DFT results

| formula | symmetry | case | method | remark | result |
|---|---|---|---|---|---|
| (Sb, N) co-doped rutile TiO2 with 2 Sb replacing Ti and 2 N replacing O in 8 formula units | - | lowest-energy ordering found, stress-free Cm structure, ideal rutile setting with a ≤ b, clamped single-domain response at 0 K | PBEsol | the same calculation in r2SCAN+rVV10 missed its lab check; functionals disagree on whether it's polar; the cell is polar, so this may be a frozen ferroelectric's response; undoped rutile TiO2 comes out much too soft | orientationally averaged static dielectric constant 156; εs along a 202; static permittivity εb 202; static dielectric constant along c 62.9 |
| wurtzite ZnO | P63mc | interstitial Li, charge +1, no free-carrier scattering, 1e20 defects/cm³ | HSE06 (partly with r²SCAN force constants) + T-matrix and Boltzmann transport | the same calculation in r2SCAN missed its lab check on dopants that give free carriers; the defect's scattering is probably a little low; the longest shear waves are probably too slow | average phonon-defect scattering rate at 0.5 THz due to force-constant changes only 0.011 ns⁻¹; average phonon-defect scattering rate at 1 THz due to force-constant changes only 0.18 ns⁻¹ |
| wz-AlN:Ca,Si with 8.33% Ca and 8.33% Si as percentages of all cation sites | - | (0001) epitaxial film, -2% biaxial strain, alloy modeled by one Al40Ca4Si4N48 SQS | r²SCAN+rVV10 | - | average QTAIM atomic charge of Al 2.50 e; average QTAIM atomic charge of Ca 1.41 e; average QTAIM atomic charge of Si 3.15 e; average QTAIM atomic charge of N -2.46 e |
| HCHO(a) → CH2(a) + O(a) on Al3Sc(111)-Al/Sc | - | - | harmonic transition-state theory on rev-vdW-DF2 | this method missed its lab check on barriers | log₁₀ of the forward rate constant kf (s⁻¹) at 200 °C 7.0; log₁₀ of the forward rate constant kf (s⁻¹) at 300 °C 8.1; log₁₀ of the forward rate constant kf (s⁻¹) at 400 °C 8.9; log10 of the site-normalized backward rate constant in s⁻¹ at unit coverages, 300 °C -9.2; base-10 logarithm of the reactive sticking coefficient at 300 °C 0.0 |
| interstitial C near the interface of SiO2 on the polar faces of 4H-SiC | - | 4.2 Å into the 4H-SiC from interface 1, the Si face, (0001), of 4H-SiC against SiO2, bonded to 1 C + 2 Si at charge +2, bonded to 1 C + 3 Si at charge -2 | HSE06 | one site in one model; one charge is only metastable; its depth differs with its charge; this method missed its lab check | vertical transition level for charge -1 to -2 above the VBM of 4H-SiC 3.48 eV; E_relax after vertical transition (-1 → -2) 0.29 eV; vertical transition level for charge -2 to -1 above the VBM of 4H-SiC 2.86 eV; E_relax after vertical transition (-2 → -1) 0.32 eV; ΔQ between the relaxed geometries of charge states -1 and -2 0.8 amu^½ Å |
| wz-AlN:Be,Sn with 16.7% Be and 16.7% Sn as percentages of all cation sites | - | zero pressure, one Al32Be8Sn8N48 SQS, single-domain state | PBEsol | not checked against measurements | e33 1.48 C/m2; e31 -0.61 C/m2; e15 -0.33 C/m2; clamped-film piezoelectric coefficient e31,f -1.07 C/m2 |
| amorphous Ga2O3 (a-Ga2O3) | - | interstitial H (charge 0; as H on metal; nearest metals Ga at 1.8 Å, Ga at 2.5 Å, Ga at 2.5 Å, Ga at 2.8 Å and Ga at 3.0 Å) | HSE06 on r²SCAN geometries | not checked against measurements; a learned potential made the glass; this form is never the stable one in HSE06 | RMS field spread σB of the whole In, Ga and H EPR hyperfine pattern about its center of gravity 18.9 mT; square root of the second central moment of the full EPR spectrum due to In, Ga and H hyperfine interactions without the nucleus contributing most 9.0 mT; spin participation number divided by the number of atoms in the cell (N ≈ 180) 0.019 |
| Ni substituting for Pd in freestanding pentagonal-structured monolayer PdS2 | - | - | HSE06 | - | stable charge state at midgap Fermi level 0.00 e; sole thermodynamically stable charge 0.00 e |
| InGaZnO4 in a low-density amorphous state at 5.53 g/cm³ | - | O atom (of a hydroxyl; neighbours Ga at 2.09 Å (which has 5 O), In at 2.32 Å (5 O), In at 2.49 Å (6 O); H at 0.982 Å; 0.98 Å from the defect) at interstitial H (charge -1; as a hydroxyl; nearest metals Ga at 2.6 Å, Ga at 2.7 Å, Zn at 2.8 Å, In at 2.9 Å and In at 3.0 Å) | HSE06 ΔSCF on r²SCAN geometries | a learned potential made the glass; metals trap two of the electrons, and in HSE06 such forms are almost never as stable as charge +1; includes a lasting rearrangement of the glass; without the cell's charged background, about 0.2 eV higher per unit of positive charge | ΔBE(O 1s) relative to the O mean in the defect-free film -0.05 eV |
| La/F co-substituted polar orthorhombic HfO2, La at 6.25% of the cation sublattice and F at 3.12% of the anion sublattice | - | 0 GPa, Hf30La2O62F2 quasirandom supercell, single configuration | r²SCAN+rVV10 | - | Born effective charge Z* of La (average) 4.34 e; Born effective charge Z* of Hf (average) 5.18 e; Born effective charge Z* of O (average) -2.59 e; Born effective charge Z* of F (average) -1.59 e |
| the reactant complex of the gas-phase silylation MoBr4 + Si2H6 → Mo(SiH3)Br3 + SiH3Br | - | triplet | ωB97M-V//ωB97X-D3(BJ) | not checked against measurements | enthalpy minus the summed enthalpies of the isolated reactants, all at 298 K -11.0 kJ/mol |
| in-plane Ti diffusion in the Σ5 (310)/[001] symmetric tilt GB of BCC Mo | - | - | PBEsol | the same calculation in r2SCAN missed its lab check | Ti–V pair migration energy along [001] (Mo sites) 1.70 eV; Ti–V pair migration energy along [1-30] (Mo sites) 1.70 eV; Ti interstitial(cy) migration barrier along [001] 0.79 eV; Ti interstitial(cy) migration barrier along [1-30] 1.19 eV |
| intermetallic Zr5CuBi3 | No. 193 | DFT-r2SCAN optimised crystal structure | r²SCAN+SOC + Boltzmann transport with a constant relaxation time | the same calculation in r2SCAN missed its lab check on Hall coefficients for a constant mean free path; so anisotropic that a polycrystal's value can lie far from the mean | initial slope dρ_H/dB of the ordinary Hall resistivity for B ∥ a at 295 K (negative if electron-like) 4.00 ×10⁻¹⁰ m³/C; ordinary Hall resistivity per unit field ρH/B at 295 K for weak B along c (negative for electron-like conduction) -4.44 ×10⁻¹⁰ m³/C; direction-averaged ordinary low-field Hall coefficient RH at 295 K (negative for electrons) 1.18 ×10⁻¹⁰ m³/C |
| polar orthorhombic (Pca21) HfO2 with Te on 6.25% of the cation sites | - | 0 GPa, Hf30Te2O64 quasirandom supercell, single configuration | HSE06 | not checked against measurements | lattice parameter a 5.270 angstrom; b 5.052 angstrom; c lattice parameter 5.074 angstrom |
| polar dissociation of an isolated SiFBr2I molecule to SiFBrI⁺ and Br⁻ by electron impact | - | - | r²SCAN-D4//ωB97X-D3(BJ) | not checked against measurements | Eth (thermochemical, 0 K) 8.28 eV |
| clean Cu(111) surface | - | O atom (bonded to H and C, and to Cu of the surface) of intact adsorbed BuOH, at a coverage of 1.14/nm² | RPBE ΔSCF on r²SCAN+rVV10 geometries | not checked against measurements | core-level O 1s binding-energy shift (relative to O bonded to H and C in gaseous BuOH, after adding the adsorbate-free surface's work function) -1.15 eV |